bare C54-TiSi2(001), reaction BuPO3H2 → O2P(OH)Bu* + H* (by O-H scission; BuPO3H2 = butylphosphonic acid), 1.57 nm² cell, gas at 10 Pa
functional: transition-state theory on optB88-vdW//r²SCAN+rVV10
remark: r2SCAN+rVV10 missed its lab check on sticking probabilities; assumes that the H is carried off; other bonds change too; the slab has a lower form
log10 of the net rate per site in s⁻¹, ignoring competing reactions (150 °C): 4.3
log10 of the net rate per site in s⁻¹, ignoring competing reactions (250 °C): 4.3
log10 of the net rate per site in s⁻¹, ignoring competing reactions (350 °C): 4.3
log10 of the net rate per site in s⁻¹, ignoring competing reactions (450 °C): 4.2

amorphous indium-zinc oxide (1:3 In:Zn), O atom (neighbours Zn at 1.96 Å (which has 4 O), In at 2.18 Å (6 O), In at 2.26 Å (6 O), In at 2.38 Å (6 O); 3.27 Å from the defect) at an O vacancy (charge 0; the missing O was bonded to 1 In and 3 Zn; nearest metals Zn at 1.8 Å, Zn at 1.8 Å, Zn at 1.8 Å, In at 2.2 Å and Zn at 3.1 Å), broadening of 1 eV, energy axis shifted so the ZnO peak matches experiment
functional: LAK with a full core hole on r²SCAN geometries
remark: not checked against measurements; a learned potential made the glass; includes a lasting rearrangement of the glass
peak cross-section of the O K-edge absorption (1st of 2 peaks): 0.80 Mb
peak cross-section of the O K-edge absorption (2nd of 2 peaks): 0.89 Mb

Ti-site-substituted SrTiO3 in the perovskite structure (3 Hf per 8 f.u.), one special quasirandom structure, stress-free geometry, space group P1, pseudocubic a ≤ b ≤ c, mechanically clamped single domain at 0 K
functional: r²SCAN+rVV10 with PBEsol's Born charges and ε∞
remark: this method missed its lab check; seems to include a switch that may be irreversible; the cell is polar, so this may be a frozen ferroelectric's response; omits the quantum motion that keeps real SrTiO3 non-polar
permittivity between fields of ±1 MV/cm (along b): 179
polarization induced by 1 MV/cm (along b, in the stiffer sense): 5.29 μC/cm²
energy density stored at 1 MV/cm (along b, in the stiffer sense): 2.47 J/cm³
polarization induced by 1 MV/cm (along b, in the softer sense): 26.24 μC/cm²
energy density stored at 1 MV/cm (along b, in the softer sense): 4.80 J/cm³

protonolysis reaction SiCl4(g) + HN(CH3)2(g) → SiCl3N(CH3)2(g) + HCl(g)
functional: CCSD(T)//ωB97X-D3(BJ)
remark: the same calculation in ωB97M-V missed its lab check on activation energies
activation enthalpy at 298 K (from separated reactants, singlet path): 33.2 kJ/mol

La-doped, O-deficient Pca2_1 ZrO2 with La on 6.25% of cation sites and O vacancies on 1.56% (charge-compensating) plus 1.56% (uncompensated) of the O sites, zero pressure, one Zr30La2O62 SQS
functional: r²SCAN+rVV10
density: 6.036 g/cm³

elementary step Ni(CH2CHCH2)2* → Ni(CH2CHCH2)* + CH2CHCH2* on NiSi(111) with mixed Ni/Si termination
functional: optB88-vdW//rev-vdW-DF2
remark: the same calculation in rev-vdW-DF2 missed its lab check
activation barrier from the adsorbed reactant: 0.67 eV
energy of the transition state relative to the gas-phase reactant: -2.58 eV

reaction HCl* → Cl* + H* on Sc/Si-terminated ScSi(010) (axes c < a < b)
functional: harmonic transition-state theory on RPBE//rev-vdW-DF2
remark: the program warned about an electronic state; probably too high; no saddle, as the path falls straight to the products; a reactant or product has no intact minimum
log10 of the backward rate constant in s⁻¹ (300 °C, per site at unit coverages): -6.5

the gas-phase dissociative ionization e⁻ + Ni(CO)2(py) → Ni(CO)(py)⁺ + CO + 2 e⁻, py: pyridine
functional: ωB97M-V//ωB97X-D3(BJ)
remark: not checked against measurements; far from the other functionals; the double hybrid and the other functionals disagree
thermochemical threshold energy at 0 K: 6.85 eV

the Mo adatom on bcc Mo(211), ideal cut
functional: RPBE
remark: the same calculation in r2SCAN missed its lab check
migration barrier (along [-111]): 0.61 eV
activation energy of diffusion, formation plus migration (along [-111]): 1.53 eV
migration barrier (across [-111]): 1.14 eV
activation energy of diffusion, formation plus migration (across [-111]): 2.06 eV

vacant O site near the boundary between non-crystalline SiO2 and non-crystalline InGaZnO4, 0.8 Å into the amorphous InGaZnO4 from interface 1, total charge +1, reaction: H in the O vacancy → the vacancy + H on a nearby anion
functional: HSE06 + transition-state theory with a kT/h prefactor
remark: one path at one site in one model; not checked against measurements
log10 of the zero-point-corrected forward rate per second (at 125 °C): -13.0
log10 of the zero-point-corrected forward rate per second (at 400 °C): -2.2

gas-phase reaction PH2(OEt) → PH3 + MeCHO
functional: ωB97M-V//PBE0-D3(BJ)
remark: not checked against measurements
reaction enthalpy at 298 K: 60.9 kJ/mol
Gibbs energy of reaction at 298 K and 1 bar: 13 kJ/mol
Gibbs energy of reaction at 500 K and 1 bar: -20 kJ/mol
Gibbs energy of reaction at 700 K and 1 bar: -52 kJ/mol

Cu atom dissolved interstitially in amorphous TiO2, charge state +1, averaged over cells
functional: r²SCAN
remark: a learned potential made the glass
Bader charge of Cu (at the start of migration): 0.87 e
net spin moment (at the start of migration): 0 μB
distance from Cu to its nearest atom (at the start of migration): 1.90 Å
strain energy of the glass (at the start of migration): 0.52 eV